Calculated properties

Calculations on the (010) surface of Bi2O2S (Pnnm) with the study of adsorption in HSE06+D4 (starting from r2SCAN's structures) (remark: at this coverage) yield a hydrogen adsorption energy E$_{ads}$ at the HSE06-D4 level of 0.73 eV.

With DFT-r2SCAN, we obtain for the monoclinic Ga$_{2}$CaO$_{4}$ (10-2) surface a γ$_{surf}$ of 1.24 J/m².

With DFT-r2SCAN, we obtain for L12 Rh$_{3}$Zr (spin-unpolarized) an enthalpy of formation of -0.74 eV atom⁻¹.

With DFT-r2SCAN, we obtain for Zn$_{2}$AgBO$_{4}$ (Pmn2$_{1}$, No. 31) a magnetic moment per atom of 0.00 Bohr magnetons per atom.